DFT results

With PBEsol, we obtain for Sr2Ca2Bi2S (I4/mmm) (-3% uniaxial strain along [001]) a cell volume per atom of 32.2 Å³/atom.